## cubic spinel Ga2ZnO4
AM05 results
lowest q = 0 optical phonon frequency ν_opt (minus sign if imaginary): 124.9 cm⁻¹

## OsLaSi3 in I4mm, #107, (001) plane strained biaxially by -2%
PET-OMat-S (machine-learned potential) results
lowest q = 0 optical phonon frequency ν_opt (minus sign if imaginary): 116.8 cm⁻¹

## YRh2GeAs in I4mm
PBEsol results
lowest q = 0 optical phonon frequency ν_opt (minus sign if imaginary): 122.4 cm⁻¹

## In2MgGeN4 in I-42m, #121, lattice fixed to that of MgIn2SnN4
r2SCAN results
lowest q = 0 optical phonon frequency ν_opt (minus sign if imaginary): 134.7 cm⁻¹

## ScVO4 in P2/c, at 12 GPa
r2SCAN results
lowest q = 0 optical phonon frequency ν_opt (minus sign if imaginary): 167.7 cm⁻¹
average high-frequency dielectric constant: 6.175
mean long-wavelength refractive index: 2.485

## K2Na2OSe in P4mm, -1.6% biaxial strain in the (100) plane
r2SCAN results
lowest q = 0 optical phonon frequency ν_opt (minus sign if imaginary): -36.28 cm⁻¹
average high-frequency dielectric constant: 3.365
mean long-wavelength refractive index: 1.835

## In2Ga2S3Se in R3m, +1% biaxial strain in the (0001) plane
rVV10 results
lowest q = 0 optical phonon frequency ν_opt (minus sign if imaginary): 20.68 cm⁻¹

## NbTaSr2F14 in Pm, #6, +1.5% equibiaxial strain in (001), other strain components zero
PBEsol results
lowest q = 0 optical phonon frequency ν_opt (minus sign if imaginary): 56.69 cm⁻¹
average high-frequency dielectric constant: 2.518
mean long-wavelength refractive index: 1.587